Crystal	Symmetry	Functional	Result
Cu2Au2Zn3	R-3m	r2SCAN	bare Drude plasma energy 8.92 eV; minimum principal-axis bare plasma energy ħω_p,min 8.65 eV; lowest volume plasmon energy E_p 12.42 eV; localized surface plasmon resonance quality factor −ε_1/ε_2 at 633 nm 2.6; solar-weighted absorptance of an optically thick sample 18 %; VLT (10 nm film) 45 %
Ba2Ga2Ge	C2/m, monoclinic	r2SCAN	mean atomic volume 31.0 A^3/atom
NaCa2HgF8	Pmmm	r²SCAN shifted to the HSE06 gap	theoretical absorption onset energy minus bandgap 0.05 eV; direct absorption edge (α = 10 μm⁻¹) 1.73 eV; ideal solar cell efficiency for a 0.5 μm thick absorber with direct absorption only 26.9 %
Rb3BaMg2F9	P-3m1, trigonal	r²SCAN shifted to the HSE06 gap	ordinary refractive index at 589 nm 1.45; refractive index n_c at 589 nm 1.46
Ba2GaBiSb	Pmmn, orthorhombic	r²SCAN+rVV10	small-sphere absorption in water over the 400–700 nm range 15 μm²/μm³; small-sphere absorption in water over the 700–1350 nm range 6.5 μm²/μm³
Na2CaLuF8	I-4m2	r2SCAN	g(E_F) 0.54 per eV per atom
Hf2In	P6_3/mmc, hexagonal	r2SCAN	average Bader charge of Hf 0.66 e; average Bader charge of In -1.32 e
C40 WAl2	-	r2SCAN	intraband plasma frequency 2.69 eV; rms Fermi velocity ⟨v_F²⟩^(1/2) 2.40 ×10⁵ m/s; product of electrical resistivity ρ and carrier mean free path λ 18.4 ×10⁻¹⁶ Ω m²; minimum plasma frequency 2.61 eV; largest intraband plasma frequency 2.73 eV; resistivity–mean free path product along the best axis 16.8 ×10⁻¹⁶ Ω m²